amorphous InGaZnO4, 12 non-hydroxyl O atoms (those within 4 Å of the defect) at interstitial H (charge -1; as a hydroxyl; nearest metals Zn at 2.2 Å, Zn at 2.3 Å, Ga at 2.4 Å, In at 2.7 Å and In at 3.0 Å) / r²SCAN (remark: not checked against measurements; a learned potential made the glass; it may ionize in a larger cell; metals trap two of the electrons, and in HSE06 such forms are almost never as stable as charge +1; includes a lasting rearrangement of the glass; without the cell's charged background, about 0.2 eV higher per unit of positive charge) / mean O 1s binding energy shift in the initial-state approximation, relative to the same atoms without the defect: -0.02 eV
a-InGaZnO (In:Ga:Zn = 2:1:1), 11 O atoms (those within 4 Å of the defect) at an O vacancy (charge 0; the missing O was bonded to 1 In and 2 Ga; nearest metals In at 1.5 Å, Ga at 1.7 Å, Ga at 2.8 Å, Zn at 3.2 Å and Zn at 3.3 Å) / r²SCAN (remark: not checked against measurements; a learned potential made the glass) / mean O 1s binding energy shift in the initial-state approximation, relative to the same atoms without the defect: 0.02 eV
a-InGaZnO (In:Ga:Zn = 4:2:3), 11 O atoms (those within 4 Å of the defect) at an O vacancy (charge +2; the missing O was bonded to 2 In, 1 Ga and 1 Zn; nearest metals In at 2.0 Å, Zn at 2.3 Å, Ga at 2.3 Å, In at 2.7 Å and In at 3.4 Å) / r²SCAN (remark: not checked against measurements; a learned potential made the glass; the structure isn't a minimum in HSE06; without the cell's charged background, about 0.2 eV higher per unit of positive charge) / mean O 1s binding energy shift in the initial-state approximation, relative to the same atoms without the defect: 0.21 eV
a-InGaZnO (In:Ga:Zn = 4:1:1), 19 non-hydroxyl O atoms (those within 4 Å of the defect) at an O vacancy holding two H (charge +2; as one H on metal and a hydroxyl; the missing O was bonded to 4 In; nearest metals In at 2.1 Å, In at 2.2 Å, In at 2.3 Å, In at 2.7 Å and In at 3.6 Å) / r²SCAN (remark: not checked against measurements; a learned potential made the glass; includes a lasting rearrangement of the glass; without the cell's charged background, about 0.2 eV higher per unit of positive charge) / mean O 1s binding energy shift in the initial-state approximation, relative to the same atoms without the defect: 0.09 eV